Computed values

Na₂TlPBr₆ in R3̄ by r²SCAN => calculated energy gap 2.2 eV
LaCuO3 in R-3c by MS2 => calculated energy gap 0.0 eV
BaLaZnNbO₆ in P1 by RS-DDH => calculated energy gap 5.2 eV
K₂HSCl in P2₁/m, constrained to the K₂HSBr lattice by r²SCAN => calculated energy gap 3.9 eV
InAl4As2Sb3 in Cm, +1% uniaxial strain along [010] by HSE => calculated energy gap 1.5 eV
In₂Al₂AsSb₃ in P3m1 by LAK => calculated energy gap 0.2 eV
Cd₅Hg₂S₆Se in Imm2, -2% [100] uniaxial strain by GGA-PBEsol => calculated energy gap 0.2 eV
CaGa₂O₄ in Fd3̄m by GGA-PBEsol => calculated energy gap 2.8 eV
Y₂InAlS₆ in R3 by HSE => calculated energy gap 2.9 eV
Ti₄AuIn₃ in P4/mmm, constrained to the Zr₄AuIn₃ lattice by HSE => calculated energy gap 0.0 eV
NaCuC2 in P4/mmm, -0.5% uniaxial strain along [100] by DD-r2SCANH => calculated energy gap 2.5 eV
ZnSe in P3m1 by optB86b-vdW => calculated energy gap 1.1 eV [measured: ZnSe (F-43m): band gap = 2.7 eV (bulk)]
CaMg₂Sb₂ in P3̄m1 by WC => calculated energy gap 0.7 eV
PbSnS₃ in C2/m by HSE => calculated energy gap 1.4 eV [measured: PbSnS3 (orthorhombic, Pnma): band gap = 1.05 eV]
Ca4Bi2O in I4/mmm, +2.25% shear strain between [001] and [110] by revTPSS => calculated energy gap 0.8 eV
Sc₄TiVNi₆ in C2/m, P = 5 GPa by r²SCAN => calculated energy gap 0.0 eV
ScSbS₂F₂ in Pmn2₁ by DD-r2SCANH => calculated energy gap 4.1 eV
Ca2Rh3Ni in R-3m, +2% uniaxial strain along [1-100], other dimensions held by HSE => calculated energy gap 0.0 eV
BaCaHf2O6 in Imm2 by DD-PBE0 => calculated energy gap 6.3 eV
Si₃C in R3m, P = 10 GPa by r²SCAN => calculated energy gap 0.0 eV
K₂PtS₂ in Cmc2₁, P = 1 GPa by DD-r2SCANH => calculated energy gap 3.0 eV
LaCu3Al2 in P6/mmm by HSE12s+SOC => calculated energy gap 0.0 eV
Na₃Cd₂Cl₇ in I4/mmm by TASK => calculated energy gap 4.2 eV
CdNiC₂O₆ in R3̄, +2% isotropic strain within the (0001) plane by HSE => calculated energy gap 5.0 eV